DFT results

When a neutral Rh-on-Si antisite defect (3-fold site) in monoclinic RhLaSi₂ (P2₁/m) (cell size N_atoms = 32) is calculated with HSEsol, the density of states within about 0.4 eV of the Fermi level is 0.358 states/eV per atom.
When Cs at the Rb position in tetragonal HgNaRb₂F₆ (I4/m) (25% Cs-doped) is calculated with TASK (remark: doubtful: the average over energy may be far from the value at the Fermi level itself, and can even change the other way), the density of states within about 0.4 eV of the Fermi level is 0.528 states/eV per atom.
When Co2Pt2Cu5 (Imm2) is calculated with mBEEF, the density of states within about 0.4 eV of the Fermi level is 0.610 states/eV per atom, the spin polarisation near the Fermi level is -49.96 % and the largest spin moment on one atom is 2.045 μB.
When a neutral Ta monovacancy (site 2 of 3) in rhombohedral WTa₃C₃ (R3m) (cell size N_atoms = 28) is calculated with DFT (LDA), the density of states within about 0.4 eV of the Fermi level is 0.387 states/eV per atom.
When Nb at the Ta position (site 2 of 2) in orthorhombic IrTa (Pmma) (16.7% Nb-doped) is calculated with r²SCAN+SOC, the density of states within about 0.4 eV of the Fermi level is 0.750 states/eV per atom.
When La3InO3 (C2/m) is calculated with DFT-r2SCAN (remark: doubtful), the density of states within about 0.4 eV of the Fermi level is 0.262 states/eV per atom.
When orthorhombic ordered W₃Se₁.₅S₀.₅ (Amm2) is calculated with r²SCAN+rVV10, the density of states within about 0.4 eV of the Fermi level is 0.758 states/eV per atom.
We ran DFT-PBEsol on Ca2NiZn7 (C222) (remark: doubtful) and found that its density of states within about 0.4 eV of the Fermi level is 0.450 states/eV per atom.
When Ga substituting for B in ZrCo2BSi (I4mm) (1 in 5) is calculated with r²SCAN+SOC, the density of states within about 0.4 eV of the Fermi level is 0.481 states/eV per atom.
We ran DFT-r2SCAN on a neutral Sc monovacancy (3-fold site) in hexagonal Sc₃GeN₂ (P6₃/mmc) (cell size N_atoms = 36) and found that its density of states within about 0.4 eV of the Fermi level is 0.202 states/eV per atom.
When Bi substituting for Ge in SnPtGe (F-43m) (1 in 8) is calculated with r²SCAN+SOC, the density of states within about 0.4 eV of the Fermi level is 0.397 states/eV per atom.
When Pt3Cu16Au2Zn3 (P1) (close pair) is calculated with DFT-HSE06, the density of states within about 0.4 eV of the Fermi level is 0.258 states/eV per atom.
When Sr substituting for Ba in Ba2PdCuAl6 (R-3m) (1 in 8) is calculated with optB88-vdW, the density of states within about 0.4 eV of the Fermi level is 0.302 states/eV per atom.
We ran r²SCAN-L on a neutral La monovacancy (site 4 of 5) in tetragonal Al₃La₁₂Mg (P4/mmm) (cell size N_atoms = 32) and found that its density of states within about 0.4 eV of the Fermi level is 1.288 states/eV per atom.
We ran DFT-r2SCAN on Zr2CrTi2Mn (Cmcm) and found that its density of states within about 0.4 eV of the Fermi level is 1.022 states/eV per atom.
We ran vdW-DF-cx on Ni at the Pd position in tetragonal InPd₂Y₂ (P4/mbm) (1-in-12 replacement) and found that its density of states within about 0.4 eV of the Fermi level is 0.610 states/eV per atom.